First-principles data

SiCl2CH2CHCH2 adsorbed on Ni/Si-terminated NiSi(010) (axes b < a < c) by rev-vdW-DF2 → shortest C–Si bond length between adsorbate and surface 1.94 angstrom, shortest adsorbate-surface Si-Si bond length 2.33 angstrom, shortest Cl–Ni bond length between adsorbate and surface 2.50 angstrom, d(C–C) in the adsorbate 1.54 angstrom, C–Si bond length in the adsorbate 1.88 angstrom, longest silicon-chlorine bond length in the adsorbate 2.15 angstrom
CH3CHCH adsorbed on the Si-terminated (10-11) surface of hexagonal MoSi2 by rev-vdW-DF2 → shortest C–Si bond length between adsorbate and surface 1.88 angstrom, shortest C–Mo bond length between adsorbate and surface 2.37 angstrom, longest carbon-hydrogen bond length in the adsorbate 1.10 angstrom, length of the longest C-C bond within the adsorbed species 1.50 angstrom